formula	system	functional	remark	Zn 2p3/2 CLS relative to the substrate component [eV]
hydroxylated w-ZnO(0001) with a bridging OH coverage of 5.6 nm⁻²	surface Zn atom (bonded to 3 O, and to N of the adsorbate; 1.1 Å below the adsorbate-free surface's top heavy atom; one of 2 alike) beside the adsorbed product of the step O-H* + ZrCp(NMe2)3 → O-Zr(C5H5)(NMe2)2* + HNMe2, coverage 0.92 × 10¹⁴ cm⁻²	HSE06 ΔSCF on r²SCAN+rVV10 geometries	its lab check passed, but had no case like this; the slab has an unscreened polarization field; the slab's own field lowers the top's lines by roughly 0.2 eV against the substrate's; the product may have lower forms	0.07